GGA-PBE predicts that the (1 0 0) surface plane of orthorhombic NiZnSn$_8$ in C222, no. 21 (film thickness 6.5 Å) has a density of states within about 0.2 eV of the Fermi level of 0.346 states/eV per atom.
r²SCAN predicts that a neutral H interstitial in RbLuO2 in R-3m (28-atom cell) has a net spin moment of the cell of 1 μB and a largest spin moment on one atom of 0.076 μB.
MACE-MPA-0 (machine-learned potential) gives the (11$\bar{2}$0) surface plane of trigonal Zn$_2$SeTe in P3m1, no. 156 (film thickness 8.3 Å) a surface energy of 0.2 J/m2.
HSE06+D4 gives orthorhombic CsRbClI in Cmm2, no. 35 a calculated band gap of 4.8 eV.